First-principles data

r²SCAN gives an In atom (bonded to 6 O at 2.08 to 2.32 Å) in amorphous In-Zn mixed oxide with a molar In-to-Zn ratio of 5:1 (defect-free, quenched sample 2) (remark: such values missed their lab check, which had only other elements; a learned potential made the glass) a C_Q(¹¹⁵In) of -211 MHz and a quadrupolar asymmetry parameter ηQ of 0.78.
r2SCAN+rVV10 gives polar orthorhombic (Pca21) ZrO2 with C on 6.25% of the cation sites (stress-free, one quasi-random Zr30C2O64 cell, single domain, axis 1 the long one and 3 along the polarization as counted from fluorite) (remark: not checked against measurements) a d33 of -0.8 pm/V, a d31 of -2.5 pm/V, a d32 of -2.6 pm/V, a d15 of -2.5 pm/V, a d24 of 7.7 pm/V and a d33,f of a substrate-clamped film along the c axis of -2.38 pm/V.
r2SCAN on HSE06 geometries predicts that interstitial N in wurtzite ZnO (space group P63mc) (charge +1, spin 1, about Cs symmetry, nucleus: O with 4 Zn at 1.91 to 1.99 Å, 3.75 Å from the atom with the most spin, mean of 2 alike) has a CQ(¹⁷O) of -1.10 MHz and a spin-up minus spin-down electron count in the atom's Voronoi cell of 0.008 electrons.
scalar-relativistic ωB97M-V predicts that an isolated neutral Cu–Mo atom pair (lowest electronic state found, classical scattering by the repulsive part of the potential, by centre-of-mass energy) (remark: not checked against measurements) has a diffusion cross section at 100 eV of 3.90 Å², a diffusion cross section at 300 eV of 2.45 Å², a diffusion cross section at 1000 eV of 1.38 Å² and a diffusion cross section at 3000 eV of 0.749 Å².
PBE0-D3(BJ)//ωB97X-D3(BJ) gives the gas-phase dissociative electron attachment e⁻ + TeMe(SH) → TeMe⁻ + SH (remark: not checked against measurements) a thermodynamic threshold energy at 0 K of 0.64 eV.
optB88-vdW//r2SCAN+rVV10 gives the reaction C4H10O3P* → C4H10O2P* + O* at a full inhibitor layer of butylphosphonic acid (bound by BuPO3H2 → PC4H10O3* + ½ H2; 5.4 per nm²) on clean (111) surface of copper (1.48 nm² cell) (remark: r2SCAN+rVV10 missed its lab check on layers' densities and losses; other bonds change too) an Ea of 2.34 eV.
r2SCAN with HSE06 band edges predicts that Mo replacing Al in ordered Ga0.125Al0.875N (space group Cm) (an ordered alloy, on the 4b site with 4 N neighbours at a mean 1.89 Å, in the growth that favours it most, with chemical potentials relative to the elements of -0.16 eV for Mo and -2.23 eV for Al) (remark: not checked against measurements) has a formation energy in the +2 charge state with the Fermi level at the valence band maximum of -1.93 eV, a formation energy in the +1 charge state with the Fermi level at the valence band maximum of -0.17 eV, a formation energy in the 0 charge state with the Fermi level at the valence band maximum of 3.71 eV, a formation energy in the -1 charge state with the Fermi level at the valence band maximum of 8.19 eV, a formation energy in the -2 charge state with the Fermi level at the valence band maximum of 13.32 eV and a formation energy with the Fermi level at midgap of 2.45 eV.
HSE06 on r2SCAN geometries predicts that an O atom (bonded to 3 In and 1 Zn; 3.62 Å from the defect) at an O vacancy (charge +2; the missing O was bonded to 3 In and 1 Ga; nearest metals In at 2.0 Å, In at 2.4 Å, In at 2.7 Å, Ga at 2.9 Å and In at 3.2 Å) in amorphous indium gallium zinc oxide with an atomic ratio of In:Ga:Zn = 4:2:3 (remark: such values missed their lab check; a learned potential made the glass) has a C_Q(¹⁷O) of -1.93 MHz.
RPBE predicts that nickel monoaluminide (NiAl) (space group Pm-3m) (in uniaxial strain normal to (100), lateral lattice held) (remark: past the first instability in r2SCAN) has a true stress σ at a tensile strain of 21% of 21.2 GPa, a true stress σ at a tensile strain of 24% of 22.6 GPa, a true stress σ at a tensile strain of 27% of 23.8 GPa, a true stress σ at a tensile strain of 30% of 24.8 GPa, a true stress σ at a tensile strain of 33% of 25.6 GPa and a true stress σ at a tensile strain of 36% of 26.4 GPa.
PBEsol ΔSCF on HSE06 geometries gives an O atom (bonded to 4 Al at 1.86 to 2.07 Å; 2.8 Å from the defect's centre; 3.8 Å into the amorphous Al2O3 from the interface at the N face (000-1) of GaN) at interstitial H (charge -1; 5.0 Å into the amorphous Al2O3 from the interface at the N face (000-1) of GaN) in a stack of Al2O3 on (0001)-oriented GaN (remark: atoms' shifts narrowly missed their lab check; one small model of the interface; the glass has partly ordered) an oxygen 1s binding energy minus its average over the interior of the amorphous Al2O3 lacking the defect of -0.79 eV, an initial-state component of the O 1s binding-energy shift, referenced to the average peak position inside the pristine a-Al2O3 of -0.32 eV and a screening contribution to the O 1s binding-energy shift with respect to the average inside the a-Al2O3 without the defect of -0.47 eV.
transition-state theory on HSE06-D3(BJ)//r2SCAN+rVV10 predicts that the reaction Ru(dmbd)(CO)3 → RuC9H10O3(NH2)* (in which the surface's Si-N bond parts, with what it took from the surface in brackets; Ru(dmbd)(CO)3 = tricarbonyl(2,3-dimethylbutadiene)ruthenium) at a full inhibitor layer of acetylacetone (enol) (bound by Hacac + NH2* → C5H7O2* + NH3; 3.4 per nm²) on a-Si3N4 surface bearing 4.3 NH2 groups and 4.3 NH groups per nm² (1.16 nm² cell, gas at 10 Pa) (remark: not checked against measurements; from a constrained structure, not a true saddle; its edge-sharing tetrahedra may be unusually reactive; one patch of a glass that a learned potential made; other bonds change too; the final products' energy is unknown; the slab has a lower form; with estimated vibrations) has a common logarithm of the net per-site reaction rate in s⁻¹ at 150 °C, competition from other reactions ignored of -47.4, a common logarithm of the net per-site reaction rate in s⁻¹ at 250 °C, competition from other reactions ignored of -38.9 and a common logarithm of the net per-site reaction rate in s⁻¹ at 350 °C, competition from other reactions ignored of -33.2.
ωB97M-V//ωB97X-D3(BJ) predicts that the gas-phase electron-impact dissociative ionization e + CHI3 → CI3⁺ + H + 2e has a thermodynamic threshold energy at 0 K of 11.43 eV.
ωB97X-D3(BJ) predicts that gaseous SiFClI2⁺ (doublet, cation of: chlorofluorodiiodosilane) has an I–Si–I valence angle of 84 °.
r2SCAN on r2SCAN+rVV10 geometries gives a C atom (in C9H17N2Zr; bonded to 3 H and N; one of 4 alike) of reacted ZrCp(NMe2)3 (split into C9H17N2Zr (on O and Zn) and C2H6N (on Ga)) on pristine surface of amorphous InGaZnO4 (coverage 0.86 per nm²) (remark: one small patch, and a learned potential made the glass; other products may be lower) a Bader charge on C in the ground state of 0.23 e, a Bader charge of C with the core hole (hole charge included) of -0.81 e, an increase in the adsorbate's Bader electron population with the core hole (an overestimate of the charge transfer) of 0.16 and a spread of the C 1s initial-state shifts across like atoms (highest minus lowest) of 0.29 eV.
r²SCAN gives Pt on a lattice site in molybdenum (Mo) (remark: the same calculation in PBEsol missed its lab check) a relaxation volume ΔV_rel of -0.4 Å3, a dE_f/dε for biaxial strain in the (110) plane, tension positive of 8 meV/% and a dE_f/dε (uniaxial stress ∥ [100], tensile ε > 0) of 4 meV/%.
DD-PBE0 on r2SCAN geometries gives an additional lithium atom in the amorphous LaAlO3 matrix (Fermi level at mid-gap) (remark: not checked against measurements; a learned potential made the glass) a most stable charge state of 1 e.